Computed values

1. Σ5 (310)[001] symmetric tilt CSL boundary in L1₂ Al3Sc with Al substituted by Mo, solute on the Al site 3.3 Å away from the interface plane, boundary area of 1.06 nm² per solute atom: DFT (r2SCAN) (remark: not checked against measurements) segregation energy from a substitutional site in bulk Al3Sc (negative if bound) -0.38 eV
2. substitutional Ti on Al sites at the Al3Sc(111)/TaN(0001) interface (WC-type TaN, N-terminated), Γ = 1/0.87 atoms/nm², 1:4 interface supercell, twisted by 0°, TaN lattice strained -1.6% and -1.6%: DFT (PBEsol) (remark: not checked against measurements; an idealized interface, with no sites tried inside the TaN; a lower, rearranged form isn't counted) segregation energy from a substitutional site in bulk Al3Sc (negative if bound) (most stable site) -1.44 eV
3. Mn in place of Al at the Al3Sc(111)/2L graphene coincidence interface, Al-site substitution (most compressed site), one solute atom every 0.87 nm², 3:16 lattice match of surface cells, rotated 30°, graphene under 1.8% and 1.8% strain: r2SCAN+rVV10 (remark: not checked against measurements; an idealized interface, with no sites tried inside the graphene) segregation energy from a substitutional site in bulk Al3Sc (negative if bound) 0.22 eV
4. W replacing Al at the coincidence interface between Al3Sc(111) and Ti(0001), areal solute density 1/0.87 nm⁻², commensurate 1:4 surface cells, θ = 0°, ε(Ti) = -1.6%, -1.6%: DFT (PBEsol) (remark: not checked against measurements; an idealized interface, with no sites tried inside the Ti) segregation energy from a substitutional site in bulk Al3Sc (negative if bound) (most stable site) -0.08 eV